At the MACE-MPA-0 (machine-learned potential) level, In2GaScTe6 (P-6m2, #187) (remark: without LO-TO splitting) shows a top optical phonon of 275 cm-1.